{"compound": "AgCu2(10-10)", "space_group": "P-3m1", "system": "4.7-Å-thick slab", "method": "DFT (PBEsol)", "D(E) averaged from about 0.2 eV below to about 0.2 eV above EF [states/eV per atom]": 0.388}
{"compound": "Fe2GeSi", "space_group": "P21", "system": "(100) surface, 4.6 Å film", "method": "r2SCAN meta-GGA", "D(E) averaged from about 0.2 eV below to about 0.2 eV above EF [states/eV per atom]": 0.600, "spin polarisation of the electronic states near the Fermi level [%]": -31.18, "highest spin moment of any atom [μ_B]": 2.536}
{"compound": "molybdenum mononitride (MoN)", "space_group": "P63/mmc", "system": "(11-20) facet, 7.1-Å-thick slab", "method": "r2SCAN meta-GGA", "vacuum work function [eV]": 4.2, "expt.": "MoN (phase not stated): work function 5.33 eV (capacitor top electrode material)"}
{"compound": "zirconium nitride chloride (ZrNCl)", "system": "point defect Br_Cl in a sheet, substitution level 1/8", "method": "DFT (PBEsol)", "ΔE_sub [eV]": 0.3}
{"compound": "lonsdaleite germanium(0001)", "system": "H-passivated thin film, t = 10.0 Å", "method": "rSCAN", "valence band maximum below the vacuum level [eV]": 4.6}
{"compound": "ScTaO4", "space_group": "Pnc2", "system": "La substituting for Sc, 1 in 4", "method": "PET-OMAD-S (machine-learned potential)", "ΔE_sub [eV]": 3.0}
{"compound": "Ti2AgCu", "space_group": "P4mm", "system": "(110) surface, 6.7 Å film", "method": "DFT (PBEsol)", "average distance from each atom to its closest neighbor [Å]": 2.606, "height difference between the highest and lowest nuclei in the film [Å]": 4.530, "shortest interatomic contact [Å]": 2.490}
{"compound": "Na2Ag3Cl5", "space_group": "C2/m", "method": "r2SCAN meta-GGA", "remark": "doubtful", "hole effective mass (harmonic mean over directions) [m_0]": 1.217}
{"compound": "WCo3(111)", "space_group": "Pm-3m", "system": "6.2-Å-thick slab", "method": "EAM (force field)", "specific surface energy [J m-2]": 2.0}
{"compound": "face-centered cubic tin", "method": "DFT (PBE)", "lattice parameter a [Å]": 4.821, "ρ [g/cm^3]": 7.039, "average distance from each atom to its closest neighbor [Å]": 3.409, "shortest interatomic contact [Å]": 3.409, "expt.": "Sn (white (β), I41/amd): density 7.28 g/cm³ (298 K)"}
{"compound": "chromium(III) oxychloride (CrOCl)", "system": "2D sheet", "method": "vdW-DF-C09", "electron affinity (EA) [eV]": 4.8}
{"compound": "θ-aluminum oxide(100)", "space_group": "C2/m", "system": "17.4-Å-thick slab", "method": "HSEsol", "electron affinity (EA) [eV]": 2.3, "expt.": "Al2O3 (phase not stated): electron affinity 1 eV"}
{"compound": "CsHgSbS3", "space_group": "Cmc21", "method": "PET-OMat-S (machine-learned potential)", "V/N [Å³ per atom]": 32}
{"compound": "Nb2W3Mo2(001)", "space_group": "C2/m", "system": "14.0-Å-thick slab", "method": "DFT (PBE)", "vacuum work function [eV]": 4.0}
{"compound": "alpha-AuTi3(111)", "system": "9.3-Å-thick slab", "method": "DFT (PBE)", "vacuum work function [eV]": 4.2}
{"compound": "HgBa2CuO4", "space_group": "P4/mmm", "system": "point defect La_Ba, substitution level 1/8", "method": "PET-OMAD-S (machine-learned potential)", "ΔE_sub [eV]": 0.2}